Simulation summary

formula & system & functional & remark & quadrupole coupling C_Q of ¹⁷O [MHz] & field-gradient asymmetry η \\
\hline
amorphous form of InGaZnO$_{4}$ & O atom (neighbours Ga at 1.85 Å (which has 4 O), Zn at 2.01 Å (4 O), Ga at 2.09 Å (5 O), Zn at 2.21 Å (5 O); 3.75 Å from the defect) at an O vacancy (charge 0; the missing O was bonded to 2 In and 1 Zn; nearest metals In at 1.8 Å, In at 1.8 Å, Zn at 2.9 Å, Zn at 3.4 Å and Ga at 3.6 Å) & LAK on r²SCAN geometries & such values missed their lab check; a learned potential made the glass & -4.23 & 0.64 \\